DFT results

Task: estimate the r2SCAN+rVV10 result for the reaction Sr-O + NH3 → Sr-NH2 + H-O of one molecule with one Sr-O bond in SrTiO3 (amorphous) (at one 2.41 Å bond picked for a low transition state, with the attacked Sr bonded to 7 O, and the leaving O to 2 Ti and 1 Sr at angles of 106° and 159° to the bond, with the molecule beside it, before it reacts) (remark: a learned potential made the glass; other bonds change too).
Answer: Sr–O distance for the scissile bond (attacked to departing atom) 2.46 Å, d(Sr–N) between the attacked atom and the N from the molecule 3.60 Å, interatomic distance between the reacting molecule's N and the migrating H 1.03 Å and d(O_leaving–H_transferred) 1.89 Å